First-principles data

When the gas-phase dissociative electron attachment e⁻ + GaMe2(NEtMe) → GaMe(NEtMe) + CH3⁻ is calculated with r2SCAN-D4//ωB97X-D3(BJ) (remark: not checked against measurements), the thermochemical threshold Eth(0 K) is 3.14 eV.
When the gas-phase electron–MnOBr collision process yielding the MnO⁺ fragment ion, a neutral Br atom and 2 free electrons is calculated with ωB97M-V//ωB97X-D3(BJ) (remark: not checked against measurements; spin-contaminated), the thermochemical threshold Eth(0 K) is 11.69 eV.
When the gas-phase dissociative ionization e⁻ + Ir(acac)(cod) → Ir(acac) + cod⁺ + 2 e⁻ (acac: acetylacetonato, cod: 1,5-cyclooctadiene) is calculated with B2GP-PLYP-D3(BJ)//ωB97X-D3(BJ) (remark: not checked against measurements), the thermochemical threshold Eth(0 K) is 14.00 eV.
We ran B2GP-PLYP-D3(BJ)//ωB97X-D3(BJ) on the gas-phase electron–BCl2(O2CH) collision process yielding the BCl(O2CH)⁺ fragment ion, a neutral Cl atom and 2 free electrons (remark: not checked against measurements) and found that its thermochemical threshold Eth(0 K) is 11.92 eV.
When the gas-phase ion-pair formation e⁻ + SiMe3I → SiMe2I⁺ + CH3⁻ + e⁻ is calculated with CCSD(T)//ωB97X-D3(BJ) (remark: not checked against measurements), the thermochemical threshold Eth(0 K) is 10.46 eV.
When dissociative electron attachment to gas-phase CuCl(PH3) giving Cu(PH3)⁻ (a weakly bound complex of fragments) + Cl is calculated with B2GP-PLYP-D3(BJ)//ωB97X-D3(BJ) (remark: not checked against measurements), the thermochemical threshold Eth(0 K) is 4.29 eV.
When the gas-phase dissociative electron attachment e⁻ + Zr(OtBu)3 → Zr(OtBu)2 + OtBu⁻ is calculated with PBE0-D3(BJ)//ωB97X-D3(BJ) (remark: not checked against measurements), the thermochemical threshold Eth(0 K) is 3.51 eV.
When the gas-phase DEA reaction WF2Cl + e⁻ → WFCl⁻ + F is calculated with ωB97M-V//ωB97X-D3(BJ) (remark: not checked against measurements; a ground state's spin is unsure), the thermochemical threshold Eth(0 K) is 3.82 eV.